At the r2SCAN level, Al4CuRu3 [Pmmm, #47] shows a mean ε2 over 800–2500 nm (interband only, no Drude term) of 21.
According to r2SCAN, SrPdGeN [P4/nmm] has a mean ε2 over 800–2500 nm (interband only, no Drude term) of 7.6.
According to r2SCAN, Ba2Ge3Pd [Fmmm, #69] has a mean ε2 over 800–2500 nm (interband only, no Drude term) of 20.
At the r2SCAN level, Ga4SrY [I-4m2, #119] shows a mean ε2 over 800–2500 nm (interband only, no Drude term) of 16.
At the r2SCAN level, YPd5Ga2 [Immm] shows a mean ε2 over 800–2500 nm (interband only, no Drude term) of 34.
According to r2SCAN, GeOsSc [P-62m, #189] has a mean ε2 over 800–2500 nm (interband only, no Drude term) of 10.
At the r2SCAN level, Pd4Si4Sr [P42/nmc, #137] shows a mean ε2 over 800–2500 nm (interband only, no Drude term) of 31.
According to r2SCAN, FeMoNiRh [I-4m2, #119] has a mean ε2 over 800–2500 nm (interband only, no Drude term) of 49.
According to r2SCAN, As4Rh7Sc3 [C2/m, #12] has a mean ε2 over 800–2500 nm (interband only, no Drude term) of 31.
At the r2SCAN level, Al2Ti3 [R-3m, #166] shows a mean ε2 over 800–2500 nm (interband only, no Drude term) of 28.
According to r2SCAN, BCu2S4Sr [I-42m, #121] has a mean ε2 over 800–2500 nm (interband only, no Drude term) of 6.8.
At the r2SCAN level, Ba2Pt5Si [I4mm, #107] shows a mean ε2 over 800–2500 nm (interband only, no Drude term) of 16.
According to r2SCAN, Ag3MgZn2 [Cmmm, #65] has a mean ε2 over 800–2500 nm (interband only, no Drude term) of 30.
At the r2SCAN level, Au6Pd2Ti [C2/m, #12] shows a mean ε2 over 800–2500 nm (interband only, no Drude term) of 39.
According to r2SCAN, Mn2Ni3P [R-3m] has a mean ε2 over 800–2500 nm (interband only, no Drude term) of 39.
According to r2SCAN, BMgPdPt2 [P4/mmm, #123] has a mean ε2 over 800–2500 nm (interband only, no Drude term) of 21.
At the r2SCAN level, Ag2Au6Sb [Cmmm, #65] shows a mean ε2 over 800–2500 nm (interband only, no Drude term) of 58.
At the r2SCAN level, IrRhY [Imma, #74] shows a mean ε2 over 800–2500 nm (interband only, no Drude term) of 61.
According to r2SCAN, Cu2PtS4 [Imma, #74] has a mean ε2 over 800–2500 nm (interband only, no Drude term) of 16.
At the r2SCAN level, BaYAuSi3 [Fmmm] shows a mean ε2 over 800–2500 nm (interband only, no Drude term) of 16.
According to r2SCAN, Au5Zn2 [C2/c, #15] has a mean ε2 over 800–2500 nm (interband only, no Drude term) of 53.
According to r2SCAN, As2Au4Sr [P42/mnm, #136] has a mean ε2 over 800–2500 nm (interband only, no Drude term) of 23.
At the r2SCAN level, Sc4MgIr2Zn [R-3m] shows a mean ε2 over 800–2500 nm (interband only, no Drude term) of 26.
At the r2SCAN level, C2OSc4 [R-3m, #166] shows a mean ε2 over 800–2500 nm (interband only, no Drude term) of 12.
According to r2SCAN, NiRh2Sc4 [R-3m, #166] has a mean ε2 over 800–2500 nm (interband only, no Drude term) of 31.
According to r2SCAN, Ba3Rh2Hg2 [C2/m] has a mean ε2 over 800–2500 nm (interband only, no Drude term) of 24.
According to r2SCAN+rVV10, InIr2Te3 [P-3m1, #164] has a mean ε2 over 800–2500 nm (interband only, no Drude term) of 32.
At the r2SCAN level, ordered Zr0.25Ti0.75Au [P4mm, #99] shows a mean ε2 over 800–2500 nm (interband only, no Drude term) of 28.
At the r2SCAN level, Ir2RhSn3Y3 [P-62m, #189] shows a mean ε2 over 800–2500 nm (interband only, no Drude term) of 20.
At the r2SCAN level, Ga4InSr2Zn3 [P-4m2, #115] shows a mean ε2 over 800–2500 nm (interband only, no Drude term) of 19.
At the r2SCAN level, BaGe2Ir2 [I4/mmm, #139] shows a mean ε2 over 800–2500 nm (interband only, no Drude term) of 17.
According to r2SCAN, RuGe [Pnma] has a mean ε2 over 800–2500 nm (interband only, no Drude term) of 19.